| Formula | Case | Functional | H···O distance from the defect H atom to the nearest acceptor it points toward [Å] | d(O–H) at the defect [Å] |
|---|---|---|---|---|
| cubic Y2O3 | H_i–O_i complex, C1 geometry, q = -1 | RPBE at r2SCAN's lattice | 1.461 | 1.018 |